Computed values

FrRb2I2Br (Cm) | HLE16 | CBM effective mass: 0.47 m0